| crystal | space group | theory | remark | Voigt–Reuss–Hill shear modulus [GPa] | Young's modulus (Voigt–Reuss–Hill average) [GPa] | elastic tensor component C11 [GPa] | elastic tensor component C12 [GPa] | elastic tensor component C44 [GPa] | Voigt-Reuss-Hill Poisson ratio ν_VRH |
|---|---|---|---|---|---|---|---|---|---|
| Cs3YbF6 | Fm-3m | SevenNet-0 (machine-learned potential) | doubtful: the cell is unstable against strain in DFT | 8.52 | 22.99 | 56.54 | 9.96 | 3.66 | 0.350 |